{"formula": "O vacancy with added N near the interface of nitrided SiO2 on the polar faces of 4H-SiC", "case": "Si-face (0001) 4H-SiC/nitrided a-SiO2 interface 1, 0.9 Å on the SiO2 side", "xc": "HSE06 hybrid DFT", "remark": "one site in one model; its rebonding leaves an atom further out short of a bond; not checked against measurements", "E_bind of N (isolated-atom reference, positive = stable against loss of the atom), same charge +1 with and without the atom [eV]": 5.04, "energy required to remove the bound N as a free atom when the Fermi level lies at the 4H-SiC valence band maximum (VBM) [eV]": 4.58}
{"formula": "4H-SiC(0001) surface with each topmost Si atom terminated by one H atom", "case": "etch step (*C)SiF3 + HF(g) → *CH + SiF4(g) (HF breaking the last Si-C back bond; once the site has reacted with 2 HF), in-plane cell area of 0.98 nm²", "xc": "r2SCAN+rVV10", "remark": "on the hexagonally stacked one of this polytype's two terraces", "calculated electronic band gap of the thin slab prior to the step, with surface states included [eV]": 2.81}
{"formula": "alpha-Al2O3", "sg": "R-3c", "case": "Si on Al's site next to Zr on Al's site, charge 0, atom: Zr with 6 O at 2.04 to 2.18 Å and 1 Si at 2.52 Å, part of the defect", "xc": "HSE06 ΔSCF on r2SCAN geometries", "remark": "such values missed their lab check, which had only other elements", "Zr 3d XPS chemical shift vs. Zr on the Al site (q = +1) [eV]": -2.70}
{"formula": "zinc blende AlN co-doped with 12.5% In and 12.5% Gd on the cation sites", "case": "stress-free, Al36In6Gd6N48 SQS supercell, one configuration", "xc": "DFT-LDA", "remark": "not checked against measurements", "lattice parameter a [Å]": 4.524}
{"formula": "uncovered (0001) face of ruthenium", "case": "band of the O-C stretch of CH3 bonded to O (one mode per cell) at the reacting site before the step OMe* → H2C=O* + H* (earlier: OMe is adsorbed alone), simulation cell of 1.0 nm²", "xc": "rev-vdW-DF2", "remark": "such values missed their lab check in r2SCAN+rVV10", "vibrational frequency in the harmonic approximation [cm-1]": 971}
{"formula": "cassiterite (SnO2)", "case": "zinc replacing tin, charge +2, spin 2, about C2v symmetry, nucleus: Sn with 6 O at 2.04 to 2.07 Å, 4.71 Å from the atom with the most spin, mean of 2 alike", "xc": "r2SCAN on HSE06 geometries", "remark": "a lower, rearranged state exists", "∫(ρ↑ − ρ↓) dV over the atom's Voronoi cell [electrons]": -0.001}
{"formula": "O1 Zn1", "case": "nitrogen replacing oxygen paired with silver replacing zinc, charge 0, spin 1, about C1 symmetry, nucleus: N with 3 Zn at 1.97 to 2.08 Å and 1 Ag at 2.02 Å, part of the defect and with the most spin", "xc": "HSE06 hybrid DFT", "remark": "the ground state is unsure", "atomic p spin population ρ_p (PAW sphere) [electrons]": 0.713}
{"formula": "monoclinic ZrO2", "case": "vacant oxygen site paired with yttrium replacing zirconium, charge 0, spin 1/2, on the O site with 3 Zr at a mean 2.09 Å, about C1 symmetry, nucleus: Zr with 7 O at 2.06 to 2.27 Å, 3.4 Å from the atom with the most spin", "xc": "r2SCAN on HSE06 geometries", "remark": "not checked against measurements", "⁹¹Zr quadrupole coupling constant C_Q [MHz]": -26.6}
{"formula": "reaction Hf(MeCp)2N* → Hf(MeCp)2* + N* on Hf/N-terminated HfN(100)", "xc": "optB88-vdW//rev-vdW-DF2", "remark": "this method puts whole depositions too far uphill; an adsorbate's ring lies on the surface, and has nearly left its metal", "reaction energy for separately adsorbed reactants and products [eV]": 2.40}
{"formula": "bilayer of GaSe-type Ga2SSe (S-Ga-Ga-Se from the bottom) in AbbA AccA stacking", "case": "sites labeled bottom to top, uppercase for anions and lowercase for cations", "xc": "optB86b-vdW", "remark": "not checked against measurements; sensitive to the choice of valence shells", "ΔE relative to AbbA BaaB stacking [meV per unit cell]": 65.14, "spacing of the atomic planes bounding the van der Waals gap [Å]": 3.789}
{"formula": "CHCCHCCHC* dissociation into CHCCHCCH* and C* on Rh(100)", "xc": "harmonic transition-state theory on RPBE//rev-vdW-DF2", "remark": "the barrier may be too low, as DFT didn't follow the whole path", "log10 k_f(200 °C) in s⁻¹": 2.5, "log10 k_f(300 °C) in s⁻¹": 4.4, "log10 k_f(400 °C) in s⁻¹": 5.7, "log10 of the reverse reaction rate per site in s⁻¹ at unit coverages and 300 °C": 1.9}
{"formula": "Si(111) covered by 1 ML Cl (one per top Si atom)", "case": "etch step Cl(g) → Cl (on the site's own Si), with the surface's Si-Si and Si-Si (the named bond) parted, and Si-Cl formed (the first reaction of Cl• near the Si-Si back bond of (*Si)2SiCl2; once the site has reacted with 1 Cl2), cell area 1.15 nm²", "xc": "HSE06-D3(BJ)//r2SCAN+rVV10", "remark": "this method missed its lab check on barriers; an adsorbed atom starts beneath the surface; another bond may react more easily; includes the strain of a crowded layer; its electronic state is in doubt; semilocal DFT tends to lower or remove radicals' barriers", "energy barrier for the back reaction [eV]": 2.43}
{"formula": "amorphous ternary oxide containing indium and gallium in a mole ratio of 1 to 2", "case": "Ga atom (with a share of the trapped electrons; neighbours O at 1.89, 1.93 and 1.95 Å; nearest metal In at 2.71 Å; 1.59 Å from the defect) at an O vacancy (charge 0; the missing O was bonded to 1 In and 2 Ga; nearest metals Ga at 1.6 Å, In at 1.7 Å, Ga at 1.9 Å, Ga at 3.0 Å and Ga at 3.4 Å)", "xc": "r2SCAN ΔSCF", "remark": "not checked against measurements; a learned potential made the glass", "Ga 2p chemical shift in binding energy, referenced to the average of all Ga sites in the defect-free film [eV]": -0.38}
{"formula": "Zr", "sg": "P63/mmc, #194", "case": "cleavage along the (10-10) plane, fracture between adjacent planes of atoms initially 1.87 Å apart", "xc": "r2SCAN meta-GGA", "remark": "r2SCAN probably overstates the clean faces' magnetism", "largest local moment μ_max for a cleavage gap opened by 3.6 Å without relaxation [μ_B]": 0.17, "largest magnetic moment on any atom after complete rigid separation [μ_B]": 0.18}
{"formula": "amorphous Ga-Zn oxide (Ga:Zn = 5:1)", "case": "O atom (bonded to 3 Ga; 2.73 Å from the defect) at an O vacancy (charge 0; the missing O was bonded to 2 Ga and 1 Zn; nearest metals Ga at 1.6 Å, Ga at 1.7 Å, Zn at 2.6 Å, Ga at 3.0 Å and Ga at 3.3 Å)", "xc": "r2SCAN meta-GGA", "remark": "not checked against measurements; a learned potential made the glass; with the core hole its sign may differ", "initial-state O 1s core-level shift (CLS) from the mean O binding energy in the defect-free film [eV]": 0.40, "initial-state oxygen 1s core-electron binding energy minus that of the same atom without the defect [eV]": 0.00}
{"formula": "gaseous Ni(CO)3(CNMe)", "case": "name: tricarbonyl(methyl isocyanide)nickel", "xc": "binary-encounter-Bethe (BEB) theory on Hartree-Fock orbitals with an ωB97M-V threshold", "remark": "not checked against measurements; its ionization threshold is unsure", "total electron-impact ionization cross section Q_ion(8 eV) [Å²]": 0.0784, "total electron-impact ionization cross section Q_ion(10 eV) [Å²]": 0.414, "total electron-impact ionization cross section Q_ion(12 eV) [Å²]": 0.807, "total electron-impact ionization cross section Q_ion(15 eV) [Å²]": 1.55, "total electron-impact ionization cross section Q_ion(20 eV) [Å²]": 3.83}